## gaseous Mo(PH3)⁻, sextet, in loosely held pieces, anion of: (phosphine)molybdenum
ωB97X-D3(BJ) results
zero point energy (ZPE): 0.663 eV
lowest vibrational frequency in the harmonic approximation: 38 1/cm
highest harmonic vibrational frequency: 2447 1/cm

## otherwise unpassivated InSb(110) surface, reaction C2H5* → H* + C2H4(g) (β-hydride elimination; the group's β H atom goes to a surface Sb atom that is three or more bonds from its site) at two bonded surface atoms (In-C2H5 and bare Sb), surface supercell of 1.80 nm²
rev-vdW-DF2//r²SCAN+rVV10 results
remark: not checked against measurements
kinetic barrier, largest minimum-to-TS energy rise: 1.54 eV
reverse barrier from the adsorbed products: 0.17 eV
energetic span δE, max(Ej − Ei) with state j after state i, desorption included: 1.54 eV

## Si2N2O in Cmc2_1, P–F defect pair (P_Si–F_O), charge -1, spin 1/2, about C1 symmetry, nucleus: P with 3 N at 1.74 to 2.13 Å and 1 Si at 2.49 Å, part of the defect and with the most spin
PBEsol on HSE06 geometries results
remark: this charge is never the stable one
atomic spin population (Voronoi partitioning): 0.412 electrons

## 4H-SiC in P63mc, Mg on Si's site next to P on Si's site, 4H polytype, charge +1, spin 1, on the quasi-cubic site of Si and the quasi-cubic site of Si, about C1 symmetry, nucleus: C with 4 Si at 1.88 to 1.90 Å, 2.88 Å from the atom with the most spin
HSE06 results
A_iso(¹³C): 6.12 MHz
¹³C anisotropic hyperfine parameter b (A∥ = a + 2b): 4.15 MHz
atomic spin population (Voronoi partitioning): 0.073 electrons
l = 0 projected spin population in the atom's PAW sphere: 0.003 electrons
p-orbital spin population in the atom's PAW sphere: 0.045 electrons

## reaction H2* + F* → HF* + H* on Si-terminated ZrSi2(021) (axes c < a < b)
optB88-vdW//rev-vdW-DF2 results
remark: not checked against measurements
reaction energy E_rxn, non-interacting separate adsorbates: 0.67 eV

## protolytic elimination of CH4 from SiHI(CH3)2 + HI to form SiHI2CH3 in the gas phase
transition-state theory with Eckart tunneling on CCSD(T)//ωB97X-D3(BJ) results
remark: the same calculation in ωB97M-V missed its lab check on rates; its basis overbinds saddles with such heavy atoms, so the barrier is probably too low
common logarithm of the high-pressure limiting rate coefficient in cm³ molecule⁻¹ s⁻¹ at 100 °C: -36.7
common logarithm of the high-pressure limiting rate coefficient in cm³ molecule⁻¹ s⁻¹ at 200 °C: -31.8
common logarithm of the high-pressure limiting rate coefficient in cm³ molecule⁻¹ s⁻¹ at 300 °C: -28.6
common logarithm of the high-pressure limiting rate coefficient in cm³ molecule⁻¹ s⁻¹ at 400 °C: -26.3

## decomposition of *CH2NH2 to *CH2 and *NH2 over ScSi(010) terminated by both Sc and Si (lattice constants c < a < b)
r²SCAN+rVV10//rev-vdW-DF2 results
remark: the same calculation in rev-vdW-DF2 missed its lab check
barrier height from the adsorbed reactant to the transition state: 1.26 eV

## cubic CaF2, P substitutional on F
HSE06 results
emission FWHM at 300 K for hole capture in charge state +1: 0.96 eV

## amorphous In-Ga-Zn oxide (In:Ga:Zn = 1:3:6), Zn atom (bonded to 4 O; to 5 O without the defect; 2.68 Å from the defect) at an O vacancy holding two H (charge 0; as two H on metals; the missing O was bonded to 1 Ga and 3 Zn; nearest metals Ga at 1.6 Å, Zn at 2.1 Å, Zn at 2.2 Å, Zn at 2.7 Å and Zn at 3.4 Å)
r2SCAN results
remark: not checked against measurements; a learned potential made the glass; with the core hole its sign may differ
initial-state zinc 1s core-electron binding energy minus its mean value in the film without defects: 0.13 eV
change in the atom's initial-state Zn 1s binding energy on introducing the defect: 0.23 eV

## a-GeSe, reaction Ge-Ge + HF → Ge-F + H-Ge of one molecule with one Ge-Ge bond, at one 2.59 Å bond selected for low transition-state energy, attacked Ge coordinated by 2 Se and 1 Ge, leaving Ge by 3 Se and 1 Ge, its other bonds at 107°, 116° and 122° to the breaking bond
rev-vdW-DF2 on r²SCAN+rVV10 geometries results
remark: not checked against measurements; a learned potential made the glass
pre-reactive complex energy relative to the separated reactants (free molecule and empty glass): -0.09 eV

## the transition state for diffusion of N into the Al/Rh-terminated RhAl(110) surface, 1.3 N atoms/nm², between its most stable site on the surface and that up to 2.15 Å deep
rev-vdW-DF2 results
signed vertical distance of N above the clean slab's top atoms: -0.31 Å
shortest N–Al distance: 1.81 Å
shortest N–Rh distance: 1.98 Å
atoms-in-molecules (AIM) charge of nitrogen: -1.49 e

## CH3C(O)2CHC(CH3)O* on Pt(111)
optB88-vdW//rev-vdW-DF2 results
remark: the same calculation in rev-vdW-DF2 missed its lab check
formation energy (gas-phase references: CH4, H2O, H2): 5.99 eV

## the reactant complex of the gas-phase reaction MoOF4 + Si(OSiH3)3 → MoF4 + Si(O)(OSiH3)3, doublet; second reactant: a molecular model of an E′ centre, which is a threefold Si with an unpaired electron; surface modeled: silica
PW6B95-D3(BJ)//ωB97X-D3(BJ) results
remark: not checked against measurements
enthalpy relative to the separated reactants at 298 K: -22.1 kJ mol⁻¹

## monoclinic HfO2 in P21/c, Mg on Hf's site next to a vacancy of O, on the O site with 3 Hf neighbours at a mean 2.08 Å, net spin 0 μB at charge +2 and 1 μB at charge +1
HSE06 results
remark: one charge is never the lowest (negative U); the carrier changes its orbital on the way; one vibration describes it poorly; the host also self-traps holes; such barriers missed their lab check, and real ones can be far lower
ΔEb for hole capture, q = +1 (classical, from potential energy curves along the configuration coordinate): 0.51 eV

## zinc-blende InP in F-43m, Fe on In's site, charge -1, spin 2, about D2d symmetry, nucleus: P with 4 In at 2.56 to 2.57 Å, 6.42 Å from the atom with the most spin, mean of 4 alike
PBEsol on HSE06 geometries results
remark: a mean over unlike nuclei or directions; another electronic state than HSE06's
atomic spin population (Voronoi partitioning): 0.010 electrons

## amorphous In-Ga-Zn oxide (In:Ga:Zn = 5:1:3), In atom (with a share of the trapped electrons; neighbours O at 2.15, 2.16, 2.35 and 2.35 Å; nearest metal Zn at 2.96 Å; 1.63 Å from the defect) at an O vacancy with one H 3.8 Å away (charge -1; as H on metal; the missing O was bonded to 1 Ga and 2 Zn; the metals nearest to the vacant site are In at 1.6 Å, In at 1.8 Å, Zn at 1.9 Å, Zn at 3.5 Å and In at 3.6 Å)
r2SCAN results
remark: a learned potential made the glass; it may ionize in a larger cell; metals trap two of the electrons, and in HSE06 such forms are almost never as stable as charge +1
number of s electrons gained within the atom's sphere on introducing the defect: 0.15

## CH3NH* → CH3* + NH* on HfSi(210) (Si-term., b < c < a)
harmonic transition-state theory on r²SCAN+rVV10//rev-vdW-DF2 results
remark: the same calculation in rev-vdW-DF2 missed its lab check on barriers
log10 of the rate constant of the forward reaction in s⁻¹ at 200 °C: 0.3
log10 of the rate constant of the forward reaction in s⁻¹ at 300 °C: 2.6
log10 of the rate constant of the forward reaction in s⁻¹ at 400 °C: 4.2
log10 of the reverse rate constant in s⁻¹ at 300 °C, per site at unit coverages: -5.9

## Mg-segregated Mo(110)/3C-SiC(111) coincidence interface, Si-terminated, Γ = 1/0.84 atoms/nm², 6:5 interface supercell, twisted by 19.5°, SiC lattice strained 2.3% and 0.2%
r2SCAN results
remark: this method missed its lab check; an idealized interface, with no sites tried inside the SiC
Rice-Wang embrittlement energy per solute atom, signed negative for embrittlers and positive for cohesion enhancers, solute ending up on the Mo fracture surface: -0.87 eV
work of separation with solute minus that without, per area (solute on the Mo side of the fracture): -0.17 J/m^2

## amorphous Ga-Zn-O with Ga:Zn = 2:1, 48 Ga atoms, sample 3, generated by quenching, no defect introduced
r²SCAN with semicore states results
remark: such values missed their lab check; a learned potential made the glass
mean absolute ⁷¹Ga quadrupolar coupling constant C_Q over all sites: 16.4 MHz
magnitude of the ⁷¹Ga quadrupole coupling constant C_Q averaged over the 37 atoms with 4 O nearest neighbors: 16.4 MHz
magnitude of the ⁷¹Ga quadrupole coupling constant C_Q averaged over the 11 atoms with 5 O nearest neighbors: 16.3 MHz

## amorphous In-Zn-O with In:Zn = 1:3, O atom (bonded to 1 In and 3 Zn; 2.60 Å from the defect) at an O vacancy holding one H (charge -1; as H on metal; the missing O was bonded to 1 In and 3 Zn; nearest metals In at 1.5 Å, Zn at 1.8 Å, Zn at 1.9 Å, Zn at 2.2 Å and In at 3.3 Å)
r2SCAN results
remark: such values missed their lab check; a learned potential made the glass; it may ionize in a larger cell; metals trap two of the electrons, and in HSE06 such forms are almost never as stable as charge +1
¹⁷O quadrupole coupling constant (C_Q): -1.96 MHz
asymmetry parameter of the nuclear quadrupole interaction: 0.49

## SiO2/Al0.25Ga0.75N (polar faces), added F atom (bonded to 1 Al at 1.67 Å; 0.8 Å into the amorphous SiO2 from the interface at the metal face (0001) of Al0.25Ga0.75N) at a Ga dangling bond (backed by three N) with added F (charge 0; at the interface at the metal face (0001) of Al0.25Ga0.75N) in a stack
HSE06 results
remark: one small model of the interface; the passivant doesn't stay bonded at the defect; the defect has rebonded away from its first site
q_F (IAO, ground state): -0.57 e

## ZrSiO4 in I41/amd, Y on Zr's site, charge 0, spin 1/2, about C1 symmetry, nucleus: O with 1 Si at 1.66 Å and 2 Zr at 2.22 to 2.29 Å, 2.32 Å from the atom with the most spin
PBEsol on HSE06 geometries results
remark: the defect's images may have set the spin's place; the sign means little, as η is near 1
¹⁷O quadrupole coupling constant: 3.23 MHz

## wurtzite Al0.67Sc0.33N(0001) film sandwiched between Ti-terminated TiN(111) electrodes under short-circuit conditions, 8 cation planes thick, ordered alloy with zigzag chains of the rarer cation, rock-salt TiN strained to fit the film, abrupt single-domain model, with Sc in place of all the outermost cations at its top interface, polarized toward the top interface
RPBE on r²SCAN+rVV10 geometries results
remark: not checked against measurements; the electrode is strained by up to 5.6%
Δ(E_CBM − EF) at the top interface relative to the stoichiometric termination: -0.32 eV

## clean Si(100)-p(2×2) buckled-dimer surface after addition of 5.1 Br atoms per nm², recoil ejection of SiBr from the surface, whole SiBr group kicked along the outward surface normal, 3 Si–Si bonds to the surface, group's Si atom 2.10 Å below the topmost atom, 1.18 nm² cell, 0 K
RPBE on r²SCAN geometries results
remark: the same calculation in r2SCAN missed its lab check on differences between elements' cohesive energies
energy to remove a neutral SiBr fragment to infinity without any relaxation: 5.16 eV

## boron in place of an titanium atom in amorphous Ti38B25N37, avg. over sites
r2SCAN results
remark: not checked against measurements; a learned potential made the glass; some hops don't start from their lowest state; some hops differ from the host atom's; sites were chosen for an easy hop of the host's atom
binding energy with an adjacent titanium vacancy, positive when binding is favorable: 0.37 eV
vacancy-mechanism activation energy referenced to Ti self-diffusion, ΔEm − Eb with Eb positive for attraction: -0.48 eV

## Sn on the Ni site at the (011) twin boundary in MnP-type NiSi, area per solute atom of 0.66 nm²
RPBE results
remark: not checked against measurements
change in ideal work of separation per segregant atom, Rice-Wang thermodynamic model, segregant at its most favourable site on either fracture surface (negative if embrittling): -2.71 eV

## wurtzite GaN(0001) film sandwiched between two Nb(110) electrodes under short-circuit boundary conditions, 8 cation planes, bcc Nb electrodes strained to the film, single domain
r²SCAN+rVV10 results
remark: this method missed its lab check; an electrode reconstructed; an interface reacted; a band edge is near the Fermi level in r2SCAN+rVV10, so carriers may spill into the film; includes any change in the interface's bonding
screening length λ_eff: -0.026 Å

## gaseous C2H4, name: ethylene
binary-encounter-Bethe (BEB) theory on G0W0 levels//ωB97X-D3(BJ) results
remark: not checked against measurements
ionization rate constant Kiz for Maxwellian electrons at Te = 2 eV: 1e-16 m³/s
ionization rate constant Kiz for Maxwellian electrons at Te = 3 eV: 9.4e-16 m³/s
ionization rate constant Kiz for Maxwellian electrons at Te = 5 eV: 6.7e-15 m³/s
ionization rate constant Kiz for Maxwellian electrons at Te = 10 eV: 3.7e-14 m³/s

## amorphous Ga-Zn-O with Ga:Zn = 5:1, Ga atom (bonded to 4 O; 2.39 Å from the defect) at an O vacancy holding two H (charge +2; as one H on metal and a hydroxyl; the missing O was bonded to 2 Ga and 1 Zn; nearest metals Ga at 1.8 Å, Ga at 2.1 Å, Zn at 2.5 Å, Ga at 2.9 Å and Ga at 3.1 Å)
HSE06 on r²SCAN geometries results
remark: such values missed their lab check; a learned potential made the glass
⁷¹Ga NMR quadrupolar coupling parameter C_Q: 16.6 MHz

## (100) surface of Si0.5Ge0.5 whose dimers each carry OH on silicon and H on germanium, on alternate sides of the row, etch step (*Ge)2(*GeH)Si(OH) + HBr(g) → (*Ge)(*GeH)SiBr(OH) + *GeH (HBr breaking the Si-Ge back bond), Si site with initial bond lengths Si-O 1.66 Å and Si-Ge 2.39, 2.39, 2.46 Å, breaking the 2.39 Å bond, 1.22 nm² cell
transition-state theory on rev-vdW-DF2//r²SCAN+rVV10 results
remark: r2SCAN+rVV10 missed its lab check on barriers; one random arrangement of the alloy
log10 reaction rate (s⁻¹ per free site, from gas, 1 Torr, 25 °C): -2.5
log10 reaction rate (s⁻¹ per free site, from gas, 1 Torr, 250 °C): -0.6
log10 reaction rate (s⁻¹ per free site, from gas, 1 Torr, 600 °C): 0.6
log10 of the rate constant in s⁻¹ for reaction from the adsorbed state at 25 °C: 0.7
log10 of the rate constant in s⁻¹ for reaction from the adsorbed state at 250 °C: 5.8
log10 of the rate constant in s⁻¹ for reaction from the adsorbed state at 600 °C: 8.5

## w-AlN, Zr–Be defect pair (Zr_Al–Be_Al), charge +1, spin 1/2, about C1 symmetry, nucleus: N with 4 Al at 1.89 to 1.90 Å, 2.87 Å from the atom with the most spin
HSE06 results
principal component of A(¹⁴N) with the smallest absolute value: 1.18 MHz
intermediate-magnitude principal value of the ¹⁴N hyperfine tensor: 1.22 MHz
¹⁴N hyperfine A-tensor eigenvalue with the largest absolute value: 9.05 MHz
core-polarization contribution to the ¹⁴N isotropic hyperfine coupling constant: -2.45 MHz

## β-Si3N4(0001) with 6.0 NH2 and 6.0 NH per nm², loss peak (mostly the bend of NH bonded to two Si) in the infrared difference spectrum (after less before, reacting groups only, field normal to the surface, 20 cm-1 line width) of the step N-H* + HfI4 → N-HfI3* + HI, 1.5 nm² cell
r²SCAN+rVV10 results
remark: not checked against measurements; the product may have lower forms
loss of infrared intensity per cell, expressed as that of a single line of equal height: 41 km/mol